{"formula": "Mg2Sn2P3As", "sg": "C2, #5", "case": "+2.25% biaxial strain in (001), no Poisson relaxation", "xc": "PET-MAD-S 1.6 (machine-learned potential)", "remark": "without LO-TO splitting", "highest-frequency Γ mode without LO–TO splitting [cm-1]": 327}
{"formula": "Cd2HfSnO6", "sg": "R3, #146", "xc": "HSE06", "density [g/cm^3]": 8.177, "mean nearest-neighbor separation [angstrom]": 2.084, "lattice parameter a [angstrom]": 5.523, "average distance from Sn to its 6 nearest neighbors [angstrom]": 2.066, "average distance from Hf to its 6 nearest neighbors [angstrom]": 2.092}
{"formula": "LaHgHfP3", "sg": "P21/m", "xc": "r2SCAN+D3(BJ)", "mean density of states in a window of roughly ±0.4 eV centred on E_F [states/eV per atom]": 0.190}
{"formula": "La2Ir3Ge", "sg": "R-3m, #166", "xc": "vdW-DF2", "mean density of states in a window of roughly ±0.2 eV centred on E_F [states/eV per atom]": 0.624}
{"formula": "InGa5Al2As8", "sg": "R3m, #160", "xc": "GFN1-xTB (tight binding)", "cell volume per atom [Å3/atom]": 23.6}
{"formula": "SrPbP", "sg": "P4/nmm", "xc": "r2SCAN", "remark": "without LO-TO splitting", "highest-frequency Γ mode without LO–TO splitting [cm-1]": 325}
{"formula": "Ta2O5", "sg": "Pmmn", "case": "+0.8% biaxial strain in the (100) plane", "xc": "r2SCAN", "average κ_L at 300 K [W/(m K)]": 13.21, "average lattice thermal conductivity of the isotopically pure crystal at 300 K [W/(m K)]": 13.22, "lab value": "Ta2O5 (phase not stated): thermal conductivity 0.12 W/(m K) (cross-plane, 0.5-2.0 um sputtered film on silicon)"}
{"formula": "Mg4AsPN6", "sg": "Cm", "xc": "PBEsol", "v_L (polycrystal) [km/s]": 8.402, "v_t (polycrystal) [km/s]": 4.682, "Debye temperature derived from elastic moduli [K]": 689.1}